We ran SevenNet-l3i5 (machine-learned potential) on WGeSi (I4mm) (-0.75% (001) biaxial strain) (remark: without LO-TO splitting) and found that its highest Γ-point phonon frequency is 417 cm⁻¹. We ran r2SCAN meta-GGA on InAlPBi (Pmm2) (remark: without LO-TO splitting) and found that its highest Γ-point phonon frequency is 350 cm⁻¹.